Mo₂O₆Sr [P1] | DFT-r2SCAN | crystal density 5.16 g/cm^3 | energy relative to the most stable decomposition products 67 meV atom⁻¹ | cohesive energy of the solid 5.83 eV/atom | electronic density of states at the Fermi level N(E_F) 0.05 per eV per atom
CaNi₃Se₄ [Pm3̄n] | DFT-r2SCAN | crystal density 5.82 g/cm^3 | energy relative to the most stable decomposition products 221 meV atom⁻¹ | cohesive energy of the solid 3.89 eV/atom | electronic density of states at the Fermi level N(E_F) 0.16 per eV per atom
GeNb2O7 [P21/c] | r²SCAN+rVV10 | crystal density 5.58 g/cm^3 | energy relative to the most stable decomposition products 32 meV atom⁻¹ | cohesive energy of the solid 6.35 eV/atom
MnAl3Ge [R-3m] | DFT-r2SCAN | crystal density 3.92 g/cm^3 | energy relative to the most stable decomposition products 176 meV atom⁻¹ | cohesive energy of the solid 3.58 eV/atom | electronic density of states at the Fermi level N(E_F) 0.37 per eV per atom
Th3Co13B2 [P6/mmm] | DFT-r2SCAN | crystal density 10.40 g/cm^3 | cohesive energy of the solid 5.24 eV/atom | electronic density of states at the Fermi level N(E_F) 1.091 per eV per atom
Zr3Be4Si2 [P-62m] | DFT-r2SCAN | crystal density 4.74 g/cm^3 | energy relative to the most stable decomposition products 16 meV atom⁻¹ | cohesive energy of the solid 5.23 eV/atom | electronic density of states at the Fermi level N(E_F) 0.33 per eV per atom
Fe₂RhTa [P4/nmm] | DFT-r2SCAN | crystal density 11.91 g/cm^3 | energy relative to the most stable decomposition products 48 meV atom⁻¹ | cohesive energy of the solid 5.90 eV/atom | electronic density of states at the Fermi level N(E_F) 0.51 per eV per atom
Na₂O₃Ti [Pca2₁] | DFT-r2SCAN | crystal density 2.53 g/cm^3; vs lab value: Na2O3Ti (phase not stated): density = 3.19 g/cm³
CuF₂FeO₄Ta [Pna2₁] | r²SCAN+U | crystal density 6.61 g/cm^3 | energy relative to the most stable decomposition products 55 meV atom⁻¹
Ba₂GaSe₃ [C2/m] | DFT-r2SCAN | crystal density 4.59 g/cm^3 | energy relative to the most stable decomposition products 37 meV atom⁻¹ | cohesive energy of the solid 4.21 eV/atom
SeSi [P4̄m2] | r²SCAN+rVV10 | crystal density 3.78 g/cm^3 | energy relative to the most stable decomposition products 68 meV atom⁻¹ | cohesive energy of the solid 4.07 eV/atom | electronic density of states at the Fermi level N(E_F) 0.01 per eV per atom
C₄La₂NiPt₂Sc [P4/mmm] | DFT-r2SCAN | crystal density 8.06 g/cm^3 | energy relative to the most stable decomposition products 395 meV atom⁻¹ | cohesive energy of the solid 6.11 eV/atom | electronic density of states at the Fermi level N(E_F) 0.65 per eV per atom
Ti2CuSn [I4/mmm], no spin | DFT-r2SCAN | crystal density 7.04 g/cm^3 | cohesive energy of the solid 4.39 eV/atom | electronic density of states at the Fermi level N(E_F) 0.914 per eV per atom
CO₅SbTi [Cmce] | r²SCAN+U+rVV10 | crystal density 3.93 g/cm^3 | energy relative to the most stable decomposition products 85 meV atom⁻¹
SrLa3SbSe4 [R3] | DFT-r2SCAN | crystal density 5.89 g/cm^3 | energy relative to the most stable decomposition products 74 meV atom⁻¹ | cohesive energy of the solid 5.02 eV/atom
BiLaS₅Sn [P2/m] | r²SCAN+rVV10 | crystal density 5.85 g/cm^3 | energy relative to the most stable decomposition products 53 meV atom⁻¹ | cohesive energy of the solid 4.30 eV/atom
V2SiO6 [P21/c] | r²SCAN+U | crystal density 3.96 g/cm^3
Cu2MgMn3O8 [P4332] | r²SCAN+U | crystal density 5.16 g/cm^3 | energy relative to the most stable decomposition products 1 meV atom⁻¹
Fe₂Nb [I4/mmm] | r²SCAN+rVV10 | crystal density 8.30 g/cm^3 | cohesive energy of the solid 5.51 eV/atom | electronic density of states at the Fermi level N(E_F) 0.525 per eV per atom
Cu₂Ga₂Se₅Ta [R3̄m] | r²SCAN+rVV10 | crystal density 7.22 g/cm^3 | energy relative to the most stable decomposition products 237 meV atom⁻¹ | cohesive energy of the solid 4.02 eV/atom | electronic density of states at the Fermi level N(E_F) 0.24 per eV per atom
RuSb [Pnma], non-spin-polarized | r²SCAN+rVV10 | crystal density 10.11 g/cm^3 | cohesive energy of the solid 4.90 eV/atom | electronic density of states at the Fermi level N(E_F) 0.931 per eV per atom
AsIn₂N [P4₁2₁2] | r²SCAN+rVV10 | crystal density 6.10 g/cm^3 | energy relative to the most stable decomposition products 159 meV atom⁻¹ | cohesive energy of the solid 3.38 eV/atom | electronic density of states at the Fermi level N(E_F) 0.00 per eV per atom
FeAl2Sb3 [P3m1] | DFT-r2SCAN | crystal density 4.56 g/cm^3 | cohesive energy of the solid 3.23 eV/atom
Mg₃NTe₂ [I4/mmm] | r²SCAN+rVV10 | crystal density 4.32 g/cm^3 | energy relative to the most stable decomposition products 237 meV atom⁻¹ | cohesive energy of the solid 3.26 eV/atom | electronic density of states at the Fermi level N(E_F) 0.04 per eV per atom